Ti2AlN [P63/mmc], +2% uniaxial strain along [1-100], other dimensions held; DFT (r2SCAN) (remark: without LO-TO splitting); maximum zone-center phonon frequency (no LO-TO splitting) 595 cm⁻¹
tetragonal LiCuGa₂Se₄ [I4̄]; DFT (PBEsol) (remark: doubtful); relative permittivity εr (electronic contribution, averaged over directions) 8.436; long-wavelength refractive index n∞ averaged over polarisation directions 2.905
rhombohedral TeSe₂ [R3̄m], biaxial ε∥ = +2%, (0001) plane; r2SCAN+D3(BJ); unit-cell edge length a 4.013 Å; c-axis length 18.40 Å; crystallographic density Dx 5.543 g/cm^3; ⟨dNN⟩ 2.831 Å; minimum first-shell coordination distance d_min of Te 2.831 Å; maximum distance from Te to its first-shell neighbors 2.831 Å
monoclinic ZrSnSSe₃ [Cm]; DFT (LDA); average volume per atom 23.8 Å3/atom